- RhPdZnGa (F4̄3m): PBEsol+SOC calculated energy band gap 0.00 eV
- Fr₂K₄I₄BrCl (Cm): TM calculated energy band gap 3.63 eV
- Ag8Sn3Ge (P1): GGA-PBEsol calculated energy band gap 0.00 eV
- Li2PdIn (F-43m): r2SCAN meta-GGA calculated energy band gap 0.00 eV
- beta-SrCN₂: HSE06 hybrid DFT calculated energy band gap 4.39 eV
- MgZnO₂ (I4₁/amd), ε_biax = -2.25% in the (001) plane, all other strains zero: HSE06 hybrid DFT calculated energy band gap 3.86 eV; vs lab value: Mg0.5Zn0.5O (alloy): band gap 4.5 eV (film)
- Cu2ZnAsS4 (I-42m): WC calculated energy band gap 0.00 eV
- SrN₆ (Fddd): mBJ calculated energy band gap 4.89 eV